formula, symmetry, case, functional, remark, result
InAl4SbAs4, #44, (001) in-plane biaxial strain of +0.5%, PBEsol, without LO-TO splitting, highest zone-center phonon 360 cm⁻¹
Sr5TeS3Se, #8, -, r²SCAN, -, volume 30.2 Å³ per atom
BaAg3Sn, #42, -, r²SCAN, -, density of states within about 0.4 eV of the Fermi level 0.403 states/eV per atom
InNiF6, #148, "under uniaxial strain of +3% in the [0001] direction, other dimensions fixed", N12, -, magnetic moment 0.12 μB per atom